DFT results

| formula | space group | theory | elastic Debye temperature [K] |
|---|---|---|---|
| CsScS2 | R-3m | DFT (PBEsol) | 315.3 |